formula	space group	system	functional	result
TiTaSi2	Immm	(100) face, 3.6 Å slab	PW91	workfunction 3.70 eV
WSeTe	-	neutral Te vacancy in a sheet, 36-atom cell, from the pure elements	DFT-r2SCAN	defect formation enthalpy ΔHf 2.01 eV
Sn3SiGe4	P3m1	neutral Vac_Ge center (site 3 of 4), 32 atoms per supercell	DFT-PBE	N(E) within ~0.4 eV of EF 0.216 states/eV per atom
ε-Ag3Sn	Pmmn	(100) surface, 12.2 Å film	PET-OMAD-S (machine-learned potential)	γ_surf 0.77 J m-2
IrGe	Pnma	(001) face, 12.5 Å slab	MACE-MPA-0 (machine-learned potential)	γ_surf 1.33 J m-2
Na2CuAgCo4O8	P-1	-	DFT-HSE06	calculated band gap 2.50 eV
Pb5S3Se2	Immm	(010) face, 6.1 Å slab	DFT-PBE	ionization energy 4.44 eV
InGaAsSb	Pmm2	(100) face, 10.9 Å slab	DFT (LDA)	ionization energy 4.68 eV